Ti3NbRu [R3m] / SCAN / density of states within about 0.4 eV of the Fermi level 1.030 states/eV per atom
KI2 [#12] / DFT-HSE06 / calculated band gap 2.89 eV
C16 NiZr2, uniaxial strain ε = +2.25% along [110] / PET-OMat-S (machine-learned potential) (remark: without LO-TO splitting) / highest zone-center phonon frequency 206 cm-1
Ga2MgTe4 [#111] / PBEsol+D3 (remark: without LO-TO splitting) / highest zone-center phonon frequency 294 cm-1
Si11C [#156] / MACE-MPA-0 (machine-learned potential) / lowest optical phonon at the zone centre (negative if imaginary) 68.21 cm⁻¹
H4CuO2Br2 [C2/m] / HLE16 (remark: not the ground state) / largest spin moment on one atom 0.429 μB
CsHO [#36] / DFT-r2SCAN / longest distance from H to its first shell of neighbours 0.971 Å
Al2InAs3 [#156] / PET-OMAD-S+D3(BJ) (machine-learned potential) / formation energy -0.26 eV/atom